Simulation summary

crystal & case & method & remark & leading-edge position of the O K-edge XAS at σ$_{abs}$ = 0.25 Mb [eV] & E$_{centroid}$ (O K-edge XAS, 528–548 eV) [eV] & O K-edge XANES peak energy (peak 1 of 3) [eV] & energy of the 2nd of 3 maxima in the oxygen K-edge X-ray absorption spectrum [eV] & O K-edge XAS peak energy E$_{peak}$ (3rd of 3) [eV] \\
\hline
amorphous 1:1:2 indium-gallium-zinc oxide & O atom (neighbours Zn at 1.98 Å (which has 4 O), Zn at 2.07 Å (4 O), In at 2.14 Å (6 O), In at 2.24 Å (5 O)), quenched structure 6, no defects, broadening of 1 eV, energy axis shifted so the ZnO peak matches experiment & r²SCAN with half a core hole & such values missed their lab check; a learned potential made the glass & 531.52 & 538.53 & 533.5 & 538.6 & 547.1 \\
amorphous Ga-Zn mixed oxide with a molar Ga-to-Zn ratio of 2:1 & O atom (neighbours Ga at 1.81 Å (which has 4 O), Ga at 1.86 Å (4 O), Zn at 1.99 Å (4 O)), quenched structure 6, no defects, broadening of 1 eV, energy axis shifted so the ZnO peak matches experiment & r²SCAN with a full core hole & such values missed their lab check; a learned potential made the glass & 532.84 & 538.86 & 534.5 & 537.4 & 545.7 \\